{"compound": "reaction IrCp(CO)2(g) + 5 HCOOH(g) → Ir(s) + 12 CO(g) + 15/2 H2(g)", "method": "ωB97M-V with measured sublimation enthalpies", "remark": "this method missed its lab check", "ΔHr at 298 K [eV]": 7.99}
{"compound": "α-cristobalite SiO2(101) with 4.9 single silanols per nm²", "system": "etch step (*O)3SiH + H2O(g) → (*O)3Si(OH) + H2(g) (H2O replacing H), 1.63 nm² cell", "method": "transition-state theory on r²SCAN+rVV10", "remark": "this method missed its lab check on barriers", "log10 of the forward rate per vacant site (s⁻¹) from the gas at a reactant partial pressure of 1 Torr and 250 °C": -8.3, "log10 of the forward rate per vacant site (s⁻¹) from the gas at a reactant partial pressure of 1 Torr and 600 °C": -4.2, "log10 of the elementary-step rate constant in s⁻¹ from the adsorbed state at T = 25 °C": -16.3, "log10 of the elementary-step rate constant in s⁻¹ from the adsorbed state at T = 250 °C": -4.0, "log10 of the elementary-step rate constant in s⁻¹ from the adsorbed state at T = 600 °C": 2.5}
{"compound": "Ni2Si", "space_group": "Pnma", "system": "(102) surface, outer planes as cut: Ni/Ni/Ni2/Ni2 at depths of 0.0/0.5/0.9/1.2 Å, axes: 5.0 × 3.7 × 7.0 Å", "method": "optB88-vdW//rev-vdW-DF2", "remark": "not checked against measurements", "work function [eV]": 4.84, "experiment": "Ni2Si (Pnma): work function 4.94 eV"}
{"compound": "free-standing (0001) film of 4 cation layers cut from hexagonal (P-3m1) La2O3", "system": "3.9 × 3.9 × 6.1 Å cell setting, 2×2 lateral supercell, uptake of 5 H2O per 53 Å² of each surface", "method": "LDA on r²SCAN+rVV10 geometries", "remark": "not checked against measurements; the film left that phase as it relaxed, and what it became depends on the search; the phase may yet survive in DFT; sensitive to the arrangement of H", "absolute value of the vacuum-level discontinuity across the film [eV]": 0.01}
{"compound": "S + Hg system (two neutral atoms in free space)", "system": "lowest electronic state found, relative to the separated-atom limit", "method": "scalar-relativistic PBE0", "remark": "not checked against measurements", "pair potential V(r) at r = 0.7 Å [eV]": 612.7, "pair potential V(r) at r = 0.8 Å [eV]": 370.0, "pair potential V(r) at r = 0.9 Å [eV]": 225.6, "pair potential V(r) at r = 1 Å [eV]": 140.3, "pair potential V(r) at r = 1.1 Å [eV]": 89.02, "pair potential V(r) at r = 1.2 Å [eV]": 57.18}
{"compound": "amorphous In-Ga-Zn-O (In:Ga:Zn = 4:2:3)", "system": "O atom (bonded to 2 In and 2 Ga; 2.43 Å from the defect) at an O vacancy holding two H (charge 0; as two H on metals; the missing O was bonded to 3 In and 1 Zn; nearest metals Zn at 2.1 Å, In at 2.2 Å, In at 2.3 Å, In at 2.5 Å and Zn at 3.1 Å)", "method": "LAK on r²SCAN geometries", "remark": "such values missed their lab check; a learned potential made the glass", "¹⁷O quadrupole coupling constant (C_Q) [MHz]": 2.58}
{"compound": "Sr replacing Pb at the 180° (100) DW in tetragonal-phase PbTiO3", "system": "pseudomorphic to SrTiO3, q = 0, defect coordinates (0, 0, 0) referred to the non-polar parent structure, defect coverage of one per 65 Å² of wall, planar wall displacement", "method": "r²SCAN on r²SCAN+rVV10 geometries", "remark": "not checked against measurements", "barrier to the wall stepping through the defect in the more favourable direction [eV]": 0.261, "barrier to the wall stepping through the defect in the less favourable direction [eV]": 0.381, "overall activation energy for the domain wall to cross the defect, easier direction [eV]": 0.457, "overall migration barrier of the domain wall past the defect in the harder direction [eV]": 0.462, "intrinsic domain-wall motion barrier (no defect) for the same wall area [eV]": 0.331}
{"compound": "electron-impact cracking of SeF4 gas to SeF3⁺ + F + 2e⁻", "method": "B2GP-PLYP-D3(BJ)//ωB97X-D3(BJ)", "remark": "not checked against measurements", "thermochemical threshold at 0 K [eV]": 12.59}
{"compound": "gaseous AlH(OH2)⁺", "system": "doublet, cation of: aquahydridoaluminium", "method": "ωB97X-D3(BJ)", "vibrational zero-point energy [eV]": 0.839, "lowest harmonic vibrational frequency [cm-1]": 365, "largest harmonic wavenumber [cm-1]": 3813}
{"compound": "clean RuAl(110)", "system": "Cl atom (in Cl2MoO2; bonded to Mo) of reacted MoO2Cl2 (split into Cl2MoO (on Al and Ru) and O (on Al and Ru)), adsorbed at a surface density of 1.00 × 10¹⁴ per cm²", "method": "RPBE ΔSCF on r²SCAN+rVV10 geometries", "remark": "not checked against measurements; other products may be lower", "Cl 2p3/2 binding energy plus the adsorbate-free surface's work function minus the 2p3/2 binding energy of Cl bonded to Mo in gaseous MoO2Cl2 [eV]": -3.63}
{"compound": "CH3* on TiSi2(131) (C54 phase, Si/Ti termination, cell with a < b < c)", "method": "rev-vdW-DF2", "adsorption-induced change in zero-point energy [eV]": 0.15, "q_ads (Bader) [e]": -0.68, "work function change upon adsorption at one adsorbate per 1.11 nm² [eV]": -0.20, "maximum harmonic vibrational wavenumber of the adsorbate [cm-1]": 3024}
{"compound": "bare Mo(110)", "system": "bis(ethylbenzene)molybdenum adsorbed on a full inhibitor layer of butylphosphonic acid (bound by BuPO3H2 → PC4H10O3* + ½ H2; 5.9 per nm²), 1.54 nm² cell", "method": "optB88-vdW//r²SCAN+rVV10", "remark": "not checked against measurements", "E_ads of the molecule (negative = bound) [eV]": -0.70}
{"compound": "vasilite (Pd16S7)", "system": "relaxed using the r2SCAN functional", "method": "PBEsol + Boltzmann transport with a constant mean free path", "remark": "the same calculation in r2SCAN missed its lab check", "apparent carrier density 1/(e·abs(⟨RH⟩)) at 295 K [×10²² cm⁻³]": 1.26, "Hall mobility per nm of mean free path at 295 K [cm² V⁻¹ s⁻¹]": 1.89}
{"compound": "reaction AsOF3(g) → AsOF2(g) + F(g)", "method": "PBE0-D3(BJ)//ωB97X-D3(BJ)", "remark": "not checked against measurements", "D_0 [eV]": 4.14}
{"compound": "aqueous cleavage of the Si-O bond of Si(OSiH3)2(CH3)-OSiH3 (a cluster model of a low-k organosilicate) by water (helped by F⁻)", "system": "with 3 extra explicit water molecules and 1 M etchant, via an associative route", "method": "PBE0-D3(BJ)/SMD//B3LYP-D4", "remark": "this method missed its lab check", "Gibbs free energy of activation ΔG‡ at 25 °C for the greatest climb from the reactants or any previously reached minimum [kJ/mol]": 108.4, "common logarithm of the transition-state theory (TST) rate per bond per second in 1 molar etchant at 25 °C": -6.2}
{"compound": "amorphous HfO2 with 6.7×10¹⁴ OH/cm²", "system": "HfCl4 adsorbed on a full inhibitor layer of butanethiol (bound by BuSH + OH* → C4H9S* + H2O; 3.3 per nm²), 1.19 nm² of surface per supercell", "method": "transition-state theory on rev-vdW-DF2//r²SCAN+rVV10", "remark": "not checked against measurements; one patch of a glass that a learned potential made; with estimated vibrations", "Arrhenius desorption activation energy of the intact molecule at 250 °C [eV]": 1.22, "decadic logarithm of the molecular desorption rate constant in s⁻¹ at 150 °C": 3.7, "decadic logarithm of the molecular desorption rate constant in s⁻¹ at 250 °C": 6.5, "decadic logarithm of the molecular desorption rate constant in s⁻¹ at 350 °C": 8.3}
{"compound": "interstitial N2 molecule in InGaZnO4 (amorphous, low density, 5.53 g/cm³)", "system": "relative to N2 in the gas phase, for EF at the conduction band minimum", "method": "HSE06 (relaxed in HSE06)", "remark": "a learned potential made the glass; not checked against measurements; without dispersion", "formation energy SD over void-adjacent sites (net charge 0) [eV]": 0.42}
{"compound": "hydroxyl-terminated α-Al2O3(0001) (15.3 μ-OH/nm²)", "system": "band of the O-H stretch of hydrogen-bonded OH bonded to two Al (2 modes per cell) at the reacting site before the step O-H* + MoOCl4 → O-MoOCl3* + HCl, computational cell 1.4 nm² in area", "method": "rev-vdW-DF2", "remark": "not checked against measurements", "surface-normal component of the infrared intensity per cell [km/mol]": 0.4}
{"compound": "a bilayer of MoSSe (Se-Mo-S from the bottom) on MoSSe (S-Mo-Se from the bottom) in AbA BcB stacking", "system": "sites lettered from the bottom, anions in capitals", "method": "r²SCAN+rVV10", "remark": "not checked against measurements", "sheet density of electrons donated by the lower layer to the upper layer [×10¹² cm⁻²]": 1.06}
{"compound": "h-BN", "space_group": "P6_3/mmc", "system": "interstitial iron atom", "method": "DFT-HSE06", "remark": "a lower state may be missing; this method missed its lab check on levels", "zero-phonon transition energy for hole capture by the q = 0 defect [eV]": 3.37, "Franck–Condon shift for hole capture at charge 0 [eV]": 0.41, "mean energy of the phonons coupled to hole capture by a centre of charge 0 [meV]": 124, "lower bound on the electron–phonon coupling strength (Huang–Rhys S) for hole capture at defect charge 0": 3.3, "crossing-point barrier for nonradiative multiphonon hole capture by the center in charge state 0 [eV]": 5.33, "emission maximum assuming radiative hole capture by a center of charge 0 [eV]": 2.96}
{"compound": "SrTiO3 with the perovskite structure", "system": "(110) film clamped to the lattice of SrRuO3, space group Cc, pseudocubic axes a ≤ b", "method": "r²SCAN+rVV10", "remark": "not checked against measurements; its symmetry isn't settled", "lattice parameter along the a axis [angstrom]": 3.899, "unit-cell edge length b [angstrom]": 3.899, "lattice parameter c [angstrom]": 3.910, "V/Z [Å3]": 59.44, "mean metal–anion–metal bridging angle between octahedra [deg]": 172.7, "maximum deviation from 90° of the angles between lattice vectors [deg]": 0.3}
{"compound": "the gas-phase reaction AsMe3 + NH3 → AsMe2(NH2) + CH4", "method": "r²SCAN-D4//PBE0-D3(BJ)", "remark": "not checked against measurements", "298 K reaction enthalpy [kJ/mol]": -9.1}
{"compound": "a Si dangling bond (backed by three C) near the interface of Al2O3 on 4H-SiC(0001)", "system": "0.9 Å into the 4H-SiC from interface 1, the Si face, (0001), of 4H-SiC against Al2O3, total charge +1, reaction: Si-H + H on an anion → bare Si + H2", "method": "DFT-r2SCAN", "remark": "one path at one site in one model; the H2 is bound to the site; a doubtful saddle; no saddle lies above both ends; the same calculation in HSE06 missed its lab check", "activation energy of the forward reaction [eV]": 1.18}
{"compound": "HfMo2", "space_group": "Fd-3m", "method": "DFT-HSE06", "remark": "not checked against measurements", "Sharvin conductance per unit area through the (001) plane [×10¹⁵ S/m²]": 0.576, "Sharvin conductance per unit area through the (110) plane [×10¹⁵ S/m²]": 0.582, "Sharvin conductance per unit area through the (111) plane [×10¹⁵ S/m²]": 0.572, "orientation-averaged ballistic conductance per unit area [×10¹⁵ S/m²]": 0.581}
{"compound": "GeH4 on Si(100)-(2×1) with each dimer atom capped by a single Cl", "system": "molecular adsorbate, areal density 0.85 nm⁻²", "method": "ωB97M-V//r²SCAN+rVV10", "remark": "not checked against measurements", "adsorption energy E_ads (negative = exothermic) [eV]": -0.16}
{"compound": "wurtzite AlN alloyed with Li and Si at 12.5% and 25% of the cation sites, respectively", "system": "fully relaxed, single Al30Si12Li6N48 SQS", "method": "r²SCAN+rVV10", "open-circuit LA velocity along c, vL^D [km s⁻¹]": 10.92}
{"compound": "gas-phase negative ion formation via e⁻ + RuOBr4 → RuBr4 + O⁻", "method": "CCSD(T)//ωB97X-D3(BJ)", "remark": "not checked against measurements; some of this molecule's thresholds have a large triples correction", "thermochemical threshold at 0 K [eV]": 2.14}
{"compound": "gas-phase reaction ZnCl(StBu) → ZnCl(SH) + Me2C=CH2", "method": "transition-state theory on PBE0-D3(BJ)", "remark": "not checked against measurements", "log10 k∞ (s⁻¹) at 200 °C": -8.6, "log10 k∞ (s⁻¹) at 300 °C": -4.5, "log10 k∞ (s⁻¹) at 400 °C": -1.7}
{"compound": "beta-Si3N4", "space_group": "P63/m", "system": "B on Si's site next to P on Si's site, in its lowest form at each charge", "method": "DFT-r2SCAN", "remark": "not checked against measurements", "lowest eigenvalue of the elastic dipole tensor in charge state 0 (positive for lattice expansion) [eV]": -16.8, "P2 (q = 0), elastic dipole tensor eigenvalue with P1 ≤ P2 ≤ P3 (positive for expansion) [eV]": -15.8, "largest principal value of the elastic dipole tensor in charge state 0 (positive for lattice expansion) [eV]": -15.0}
{"compound": "gas-phase reaction ZnEt2 + H2O → ZnEt(OH) + C2H6", "method": "r²SCAN-D4//PBE0-D3(BJ)", "remark": "not checked against measurements; the barrier from the reactants' complex may be much higher", "enthalpy of activation at 298 K (one step, relative to separated reactants) [kJ/mol]": 57.5}
{"compound": "Sb + Bi system (two neutral atoms in free space)", "system": "classical trajectories on the repulsive branch of the lowest potential curve found, at the stated c.m. energy", "method": "scalar-relativistic CCSD(T)", "remark": "not checked against measurements", "MTCS at 100 eV [Å²]": 6.11, "MTCS at 300 eV [Å²]": 4.04}
{"compound": "water molecule taken up intact or as two OH groups by an amorphous oxide of indium, gallium and zinc in the atomic ratio 1:3:2", "system": "at a site beside a void where it rests at charge 0 as two hydroxyls, with O bonded to Zn at 2.03 Å, Zn at 2.07 Å, In at 2.17 Å, and O bonded to Zn at 1.98 Å, Ga at 2.03 Å, Fermi level at the conduction band minimum, against water vapour", "method": "DFT-HSE06", "remark": "a learned potential made the glass; not checked against measurements, and a related check on crystals missed; without dispersion; one site in one model; includes a lasting rearrangement of the glass", "defect formation energy, q = 0 [eV]": -0.82}